First-principles data

Compound	Space group	Theory	Band gap at 300 K, with r2SCAN's phonons [eV]
ScAl3C3	Pnma	HSE06's gap, shifted by Allen-Heine-Cardona theory (r²SCAN) and a learned potential's expansion (of a structure that only it relaxed)	0.80